{"formula": "CaBi2", "sg": "Cmmm, no. 65", "xc": "r²SCAN", "magnetic moment per atom [μB/atom]": 0.00}
{"formula": "MgSn2F6", "sg": "R3, no. 146", "xc": "rev-vdW-DF2", "magnetic moment per atom [μB/atom]": 0.00}